First-principles data

* wurtzite beryllia, silicon atom occupying a beryllium lattice site, defect charge q = 0, orientation-averaged: PBEsol (partly with r2SCAN force constants) + T-matrix and Boltzmann transport (remark: the same calculation in r2SCAN missed its lab check; rough, as a distortion around the defect is nearly unstable) defect concentration giving Δκ_L/κ_L,0 = −10% at 300 K 4.1e+18 cm^-3, defect concentration giving Δκ_L/κ_L,0 = −50% at 300 K 4.5e+19 cm^-3
* wurtzite GaN with Zn on 4.17% of the cation sites and Hf on 4.17% of the cation sites, stress-free, one quasi-random Ga44Zn2Hf2N48 cell, single domain: DFT (PBEsol) (remark: the same calculation in r2SCAN+rVV10 missed its lab check) piezoelectric charge constant d33 3.3 pm/V, piezoelectric charge constant d31 -1.7 pm/V, piezoelectric charge constant d15 -3.3 pm/V, d33,f with in-plane substrate clamping, along c 2.39 pm/V
* 4H-carborundum, nickel atom occupying a carbon lattice site, 4H polytype, quasi-cubic C site, charge q = 0, defect density 1 × 10²⁰ cm⁻³, orientation-averaged: r2SCAN + T-matrix and Boltzmann transport (remark: this method missed its lab check) 300 K lattice thermal conductivity with phonon MFPs boundary-limited to 20 nm 21.7 W m-1 K-1, 300 K lattice thermal conductivity with phonon MFPs boundary-limited to 100 nm 39.6 W m-1 K-1, 300 K lattice thermal conductivity with phonon MFPs boundary-limited to 1000 nm 59.2 W m-1 K-1
* the reaction Ru(cymene)(tmm)* → Ru(cymene)* + tmm* on Ru(0001), cymene: p-cymene, tmm: trimethylenemethane: RPBE//rev-vdW-DF2 (remark: this method puts whole depositions too far uphill) reaction energy with each species adsorbed separately -3.28 eV
* a-InGaZnO (In:Ga:Zn = 2:1:1), Ga atom (neighbours O at 1.88, 1.89, 1.91, 1.96 and 2.19 Å; nearest metal Zn at 2.94 Å), quenched, defect-free, sample ID 5: r2SCAN ΔSCF (remark: not checked against measurements; a learned potential made the glass) Ga 2p chemical shift in binding energy, referenced to the average of all Ga sites in the defect-free film -0.22 eV
* α-cristobalite SiO2(101) with 4.9 F per nm², ligand transfer F* + BCl3 → Cl* + BFCl2, which hands Cl to a top Si atom (originally bonded to 3 O and 1 F), 1.63 nm² cell: r2SCAN+rVV10 ΔE_ZPE for the barrier measured from the adsorbed state -0.01 eV, change in zero-point energy from the separated reactants to the transition state 0.00 eV, ZPVE correction to the adsorption energy before reaction 0.01 eV, zero-point contribution to the reaction energy with reactants and products both at infinite separation 0.00 eV
* phosphosilicate glass (P/Si molar ratio 0.125, simulated as Si₃₂P₄O₇₄), reaction Si-O + HBr → Si-Br + H-O of one molecule with one Si-O bond, pre-reaction complex at one 1.63 Å bond chosen for a low-energy transition state, attacked Si bonded to 4 O, leaving O bonded to 2 Si, Si–O–Si angle 127°: r2SCAN+rVV10 (remark: the glass is a bond-switching model) Si–O distance for the scissile bond (attacked to departing atom) 1.63 Å, d(Si–Br) between the attacked atom and the Br from the molecule 4.02 Å, separation between the incoming molecule's Br and the transferred H 1.43 Å, r(leaving O···transferred H) 2.33 Å
* SF4 adsorbed on bare α-Al2O3(0001), coverage 0.73 per nm², intact: RPBE-D3//r2SCAN+rVV10 (remark: not checked against measurements; partly dissociated, with a bond stretched by over 18%; at best metastable, as a reacted form is lower in r2SCAN+rVV10) adsorption energy (negative if bound) -1.60 eV
* amorphous TiO2 with 4.1 OH per nm², reaction O-[C3H9Si]* + HfCl4 → O-HfCl3* + [C3H9Si]Cl at a full inhibitor layer of (dimethylamino)trimethylsilane (bound by SiMe3(NMe2) + H* → SiC3H9* + C2H7N; 3.4 per nm²), 1.46 nm² cell, gas at 10 Pa: transition-state theory on r2SCAN+rVV10 (remark: not checked against measurements; from a constrained structure, not a true saddle; one patch of a glass that a learned potential made; the top may be a constrained point on the way into the layer; with estimated vibrations) Arrhenius E_a of the reaction from the adsorbed state at 250 °C 0.46 eV, log10(ν / s⁻¹) of the reaction out of the adsorbed state at 250 °C 12.1, log10[k(250 °C)/s⁻¹] for the adsorbed precursor state reacting 7.6, log10 of the reaction probability per surface collision at 250 °C -5.8
* o-hafnium dioxide [Pca2₁, orthorhombic], indium atom occupying a hafnium lattice site: hybrid DFT (HSE06) (remark: the host's gap may be too narrow; not checked against measurements) ε(+/-) − E_v 0.82 eV, E_c − ε(+/-) 5.25 eV
* amorphous indium gallium zinc oxide with In:Ga:Zn = 2:1:3: hybrid DFT (HSE06) (remark: a learned potential made the glass; not checked against measurements) mean m_n* 0.243 m₀
* clean (110) surface of GaAs, reaction Mg (adatom) + Ga (top layer) → Mg (top layer) + Ga (adatom) (an adatom's exchange into the top layer), cell cross-section 1.35 nm² parallel to the surface: transition-state theory on HSE06-D3(BJ)//r2SCAN+rVV10 (remark: not checked against measurements) lg(k/s⁻¹) at 400 °C 4.8, lg(k/s⁻¹) at 550 °C 6.4, lg(k/s⁻¹) at 700 °C 7.4
* complexation reaction [Hf(OH)₄(H₂O)₂] + H₂O₂ ⇌ [Hf(HO₂)(OH)₃(H₂O)₂] + H₂O in aqueous medium, ligand, in any protonation state: peroxide: ωB97M-V/C-PCM//B3LYP-D4 with no outer waters (remark: not checked against measurements, and ωB97M-V/SMD's mean absolute error on binding constants is 8.1 log units) common logarithm of the reaction equilibrium constant at 25 °C 0.1
* LuAu2 [I4/mmm], r2SCAN structure: r2SCAN with spin–orbit coupling + Boltzmann transport with a constant relaxation time (remark: the same calculation in r2SCAN missed its lab check on Hall coefficients for a constant mean free path) weak-field ordinary Hall coefficient at 295 K with the magnetic field along the a axis -3.26 ×10⁻¹⁰ m³/C, ordinary weak-field Hall coefficient at 295 K with the field along the c axis (negative for electron-like carriers) 1.23 ×10⁻¹⁰ m³/C, direction-averaged ordinary low-field Hall coefficient R_H at 295 K (negative for electrons) -1.77 ×10⁻¹⁰ m³/C
* reaction Co(iPr-amd)* → Co(CH3CH(CH2)NC(CH3)NCH(CH3)CH3)* + H* on Co/Si-terminated CoSi(100), iPr-amd: N,N'-diisopropylacetamidinate: harmonic transition-state theory on r2SCAN+rVV10//rev-vdW-DF2 (remark: the same calculation in rev-vdW-DF2 missed its lab check on barriers; the energy of spin polarization is rev-vdW-DF2's; the slab's lower magnetic state isn't used) log10 of the rate constant of the forward reaction in s⁻¹ at 200 °C 4.7, log10 of the rate constant of the forward reaction in s⁻¹ at 300 °C 6.3, log10 of the rate constant of the forward reaction in s⁻¹ at 400 °C 7.4, log10 of the reverse reaction rate per site in s⁻¹ at unit coverages and 300 °C 4.9
* isolated neutral Mn–Ni atom pair, lowest electronic state found, interaction energy divided by the bare nuclear Coulomb repulsion: scalar-relativistic r2SCAN (remark: not checked against measurements) Coulomb screening factor for atoms 1.2 Å apart 0.00276, Coulomb screening factor for atoms 1.3 Å apart 0.00174, Coulomb screening factor for atoms 1.4 Å apart 0.00103, Coulomb screening factor for atoms 1.5 Å apart 0.000541, Coulomb screening factor for atoms 1.6 Å apart 0.000208, Coulomb screening factor for atoms 1.8 Å apart -0.000164
* CH₃CH(CH₃)NC(CH₃)O adsorbate on Cu(111): optB88-vdW//rev-vdW-DF2 (remark: the same calculation in rev-vdW-DF2 missed its lab check) formation energy w.r.t. CH₄(g) + H₂O(g) + NH₃(g) + H₂(g) 3.54 eV
* amorphous indium gallium oxide (3:1 In:Ga) with one O replaced by Cl, parent site O, CN = 4: Ga 1.93 Å, In 2.14 Å, In 2.16 Å, In 2.27 Å, Fermi level: CBM, references: ½Cl₂, ½O₂: DD-PBE0 (remark: a learned potential made the glass; not checked against measurements; one site in one model) formation energy at charge +1 2.59 eV
* the gas-phase dissociative ionization e⁻ + HfCl2I → HfCl2 + I⁺ + 2 e⁻: r2SCAN-D4//ωB97X-D3(BJ) (remark: not checked against measurements; includes a large, rough spin-orbit shift) 0 K thermochemical threshold energy 14.27 eV
* gaseous PH2(CF3), name: (trifluoromethyl)phosphine: CCSD(T)//ωB97X-D3(BJ) vertical ionization potential 11.14 eV
* amorphous Ga-Zn oxide (Ga:Zn = 5:1), Ga atom (neighbours O at 1.81, 1.86 and 1.87 Å; H at 1.65 Å; nearest metal Ga at 2.72 Å; 1.65 Å from the defect) at an O vacancy holding one H (charge 0; as H on metal; the missing O was bonded to 2 Ga and 1 Zn; nearest metals Ga at 1.8 Å, Zn at 2.0 Å, Ga at 2.2 Å, Ga at 2.6 Å and Ga at 2.8 Å): HSE06 on r2SCAN geometries (remark: a learned potential made the glass; this form is never the stable one in HSE06) s-like net spin within the atom's PAW radius 0.004 electrons, p component of the local spin magnetization in the PAW sphere 0.018 electrons, spin-up minus spin-down d occupation in the atom's PAW sphere 0.004 electrons
* OsO2 [Pa-3], r2SCAN structure: r2SCAN with spin–orbit coupling + Boltzmann transport with a constant relaxation time (remark: the same calculation in r2SCAN missed its lab check on Hall coefficients for a constant mean free path) ordinary low-field Hall coefficient R_H at 295 K (negative for electrons) 5.12 ×10⁻¹⁰ m³/C
* an O vacancy near the interface of Al2SiO5 on GaN(0001), 5.0 Å into the amorphous Al2SiO5 from interface 1, the Ga face, (0001), of GaN against Al2SiO5, total charge +1, reaction: H in the O vacancy → the vacancy + H on a nearby anion: HISS (remark: one path at one site in one model; the products have a lower arrangement; not checked against measurements) reverse barrier 0.59 eV, ΔE_rxn 2.06 eV
* NiCl₂(10-14), reaction NiI2* → Ni vacancy + NiI2(g) at a top Ni atom (originally bonded to 5 Cl), simulation cell with a 1.44 nm² cross-section parallel to the surface: rev-vdW-DF2//r2SCAN+rVV10 (remark: not checked against measurements) E_des of the etch product 2.71 eV